| compound | system | method | remark | result |
|---|---|---|---|---|
| wurtzite GaN | Li(Ga) center, charge -1, spin 1/2, about C3v symmetry, nucleus: Ga with 4 N at 1.94 to 1.95 Å, 4.37 Å from the atom with the most spin, mean of 6 alike | r2SCAN on HSE06 geometries | - | ⁶⁹Ga quadrupolar coupling constant C_Q 2.29 MHz; spin density integrated over the atom's Voronoi cell 0.001 electrons |
| clean RuAl(110) surface | surface Ru atom (bonded to 6 Al and 4 Ru, and to Cl of the adsorbate; 0.2 Å above the adsorbate-free surface's top heavy atom; one of 3 alike) beside intact adsorbed SnCl4, adsorbed at a surface density of 1.00 × 10¹⁴ per cm² | PBEsol ΔSCF on r2SCAN+rVV10 geometries | its lab check passed, but had no case like this; partly dissociated, with a bond stretched by over 18%; at best metastable, as a reacted form is lower | Ru 3d5/2 binding energy shift relative to the substrate peak 0.17 eV |